Q: What does GGA-PBEsol give for the (100) surface of ε-Cu3Sn (Pmmn) (4.3 Å film)?
A: The average nearest-neighbor distance is 2.576 Å, the separation of the film's two opposite outermost atomic planes is 2.664 Å and the shortest interatomic distance is 2.517 Å.

Task: estimate the PBE+D3(BJ) result for a two-dimensional (2D) nanosheet of ordered In0.5Ga0.5S0.5Se0.5 (R3m, #160) (thickness of 3 layers).
Answer: average nearest-neighbor distance 2.513 Å, distance between the outermost atomic planes 21.05 Å and average spacing between adjacent layers 8.006 Å

Task: estimate the GGA-PBEsol result for a CaPd2As2(100) slab (I4/mmm, #139) (8.6 Å slab).
Answer: average nearest-neighbor distance 2.572 Å, separation of the film's two opposite outermost atomic planes 6.926 Å and shortest interatomic distance 2.428 Å

Task: estimate the r²SCAN result for the (10-10) surface of wurtzite GaP (P63mc) (6.6 Å film).
Answer: average nearest-neighbor distance 2.294 Å, separation of the film's two opposite outermost atomic planes 4.857 Å and shortest interatomic distance 2.254 Å